Calculated properties

With r²SCAN, we obtain for CeNi2Al5 [Immm] an avg. Bader charge (Ce) of 1.43 e, an avg. Bader charge (Ni) of -3.65 e and an avg. Bader charge (Al) of 1.17 e. With r²SCAN, we obtain for Y2Pd2Cu [C2/m] an avg. Bader charge (Y) of 1.67 e, an avg. Bader charge (Pd) of -1.36 e and an avg. Bader charge (Cu) of -0.62 e. Calculations on NiGe(BO3)2 [R-3] with r²SCAN+U yield an avg. Bader charge (Ni) of 1.42 e, an avg. Bader charge (Ge) of 2.61 e, an avg. Bader charge (B) of 2.43 e and an avg. Bader charge (O) of -1.48 e. With r²SCAN, we obtain for potassium hydrogen phosphoramidate [P21/c] an avg. Bader charge (K) of 0.89 e, an avg. Bader charge (P) of 3.78 e, an avg. Bader charge (O) of -1.57 e, an avg. Bader charge (N) of -1.49 e and an avg. Bader charge (H) of 0.51 e. With r²SCAN+U, we obtain for CaCo3O(PO4)3 [P21/m] an avg. Bader charge (Ca) of 1.69 e, an avg. Bader charge (Co) of 1.83 e, an avg. Bader charge (P) of 3.88 e and an avg. Bader charge (O) of -1.45 e. With r²SCAN, we obtain for Mo3Rh5 [Cmmm] an avg. Bader charge (Mo) of 0.78 e and an avg. Bader charge (Rh) of -0.47 e. With r²SCAN, we obtain for ordered RhSb0.5As0.5 [Pmn21] an avg. Bader charge (Rh) of -0.28 e, an avg. Bader charge (Sb) of 0.52 e and an avg. Bader charge (As) of 0.04 e. With r²SCAN, we obtain for ordered Ba0.5Ca0.5Al2O4 [P-31m] an avg. Bader charge (Ba) of 1.58 e, an avg. Bader charge (Ca) of 1.65 e, an avg. Bader charge (Al) of 2.56 e and an avg. Bader charge (O) of -1.68 e. With r²SCAN, we obtain for BiZnF5 [C2/c] an avg. Bader charge (Bi) of 2.30 e, an avg. Bader charge (Zn) of 1.54 e and an avg. Bader charge (F) of -0.77 e. Calculations on Ba7Ge(BO3)6 [R-3] with r²SCAN yield an avg. Bader charge (Ba) of 1.63 e, an avg. Bader charge (Ge) of 2.58 e, an avg. Bader charge (B) of 2.39 e and an avg. Bader charge (O) of -1.57 e. Calculations on La2Ir3AgSb4 [P-4m2] with r²SCAN yield an avg. Bader charge (La) of 1.61 e, an avg. Bader charge (Ir) of -1.23 e, an avg. Bader charge (Ag) of -0.23 e and an avg. Bader charge (Sb) of 0.17 e. Calculations on CaMg3O4 [Cmmm] with r²SCAN yield an avg. Bader charge (Ca) of 1.48 e, an avg. Bader charge (Mg) of 1.74 e and an avg. Bader charge (O) of -1.68 e. Calculations on Rb4HgBr6 [R-3c] with r²SCAN+rVV10 yield an avg. Bader charge (Rb) of 0.85 e, an avg. Bader charge (Hg) of 0.75 e and an avg. Bader charge (Br) of -0.69 e. Calculations on NaHgBF4 [C2/m] with r²SCAN yield an avg. Bader charge (Na) of 0.93 e, an avg. Bader charge (Hg) of 0.05 e, an avg. Bader charge (B) of 2.52 e and an avg. Bader charge (F) of -0.87 e. With r²SCAN+rVV10, we obtain for Ba2CaPd3Sb4 [P-4m2] an avg. Bader charge (Ba) of 1.29 e, an avg. Bader charge (Ca) of 1.34 e, an avg. Bader charge (Pd) of -0.66 e and an avg. Bader charge (Sb) of -0.48 e. With r²SCAN, we obtain for V4GaSiN2 [P-6m2] an avg. Bader charge (V) of 1.21 e, an avg. Bader charge (Ga) of -0.63 e, an avg. Bader charge (Si) of -0.81 e and an avg. Bader charge (N) of -1.70 e.